We ran HSE on osmium on the indium site in indium phosphide (InP) (net spin moment: 0 μB for charge +1, 1 μB for charge 0) (remark: such values missed their lab check) and found that its emission width at 0 K (electron capture at charge +1) is 0.13 eV and its emission width at 0 K (hole capture at charge 0) is 0.14 eV. When a C atom (bonded to H and 2 C, and to Si of the surface) of intact adsorbed MgCp2 on dehydrated a-SiO₂ surface carrying free OH groups (1.4 per nm²) alongside strained, exposed Si atoms (surface coverage 0.69 nm⁻²) is calculated with HSE06 ΔSCF on r²SCAN+rVV10 geometries (remark: its lab check passed, but had no case like this; one small patch, and a learned potential made the glass; the surface is metastable, as it has a lower form; partly dissociated, with a bond stretched by over 18%; at best metastable, as a reacted form is lower), the core-level C 1s binding energy (from the vacuum level of the adsorbate-free surface, calibrated to one measured line) is 290.79 eV. When a Cl atom (bonded to C; one of 2 alike) of intact adsorbed CCl4 on clean Cu(111) (surface coverage 1.14 nm⁻²) is calculated with RPBE ΔSCF on r²SCAN+rVV10 geometries (remark: its lab check passed, but had no case like this; at best metastable, as a reacted form is lower; a charge-transfer final state, so the main line may lie higher), the core-level Cl 2p3/2 binding energy (from the Fermi level, calibrated to one measured line) is 200.00 eV. When CH₃C adsorbed on the Al/Ru termination of RuAl(110) is calculated with rev-vdW-DF2, the shortest bond from adsorbate C to surface Ru is 1.94 Å, the shortest bond from adsorbate C to surface Al is 2.49 Å, the C-C bond length within the adsorbate is 1.50 Å and the C-H bond length within the adsorbate is 1.10 Å.